Simulation summary

- bcc iron(001) surface in #229, 14.2 Å thick film: DFT-PBE work function φ 3.89 eV [measured: work function = 4.4 eV ((001) face, approximate value)]
- B1 sodium iodide(110) surface, 4.5 Å thick film: PET-OMat-S+D3(BJ) (machine-learned potential) surface formation energy 0.29 J/m^2
- Bi₂Na₂SO₃ in #44: MACE-MPA-0 (machine-learned potential) formation energy from the elements -1.24 eV atom⁻¹
- ordered BiSbSe₀.₅S₁.₅Te in #6, 2D sheet, 1 layer thick: PBE+D3(BJ) (remark: doubtful) ionization potential (IP) 5.71 eV
- ScVAs2Br2 in Pm, sheet, 1 layer: DFT-HSE06 calculated direct gap E_g,dir 1.450 eV
- boron phosphide(112̄0) surface in #166, 6.4 Å thick film: r²SCAN+D3(BJ)-ATM ionization potential (IP) 5.38 eV
- Al₂NiMn(110) surface in #123, 7.9 Å thick film: DFT (LDA) net spin moment 0.65 μB/atom
- ordered Ta₀.₅Nb₀.₅STe in #187, neutral tellurium-on-niobium antisite (TeNb), 24-atom host supercell, chemical potentials taken from the elemental phases: PET-MAD-S 1.6 (machine-learned potential) (remark: doubtful: it includes the strain energy of another functional's geometry) ΔE_f 5.24 eV
- TiGe₃As₄O₂ in #1: DFT-PBE (remark: doubtful: the cell and its end members may not have kept one structure) alloy formation enthalpy from the Cmc21 parent compounds Ge₂As₂O and Ti₂As₂O 78.09 meV/atom
- NiPd₂Co in #47: DFT-PBEsol a-axis length 2.649 angstrom, lattice parameter b 3.608 angstrom, unit-cell edge length c 5.302 angstrom, crystal density 10.83 g/cm³, average distance from each atom to its closest neighbor 2.600 angstrom, shortest nearest-neighbor distance 2.599 angstrom
- 2H-silver aluminate(112̄0) surface, 5.8 Å thick film: MACE-MPA-0 (machine-learned potential) surface formation energy 0.97 J/m^2
- GaSbTe₃, 2D sheet: DFT (LDA) D(E) averaged from about 0.4 eV below to about 0.4 eV above E_F 0.324 states/eV per atom